Simulation summary

Formula, Symmetry, Case, Functional, Remark, Highest Γ-point phonon frequency [cm⁻¹]
Ge2O, "P-3m1, trigonal", -, SevenNet-l3i5 (machine-learned potential), doubtful: it relaxed to a cell whose proportions differ from the given one's by over 8%; without LO-TO splitting, 313
NbRh, "P4/mmm, tetragonal", under biaxial strain of +1.6% in the (100) plane, DFT (PBEsol), without LO-TO splitting, 208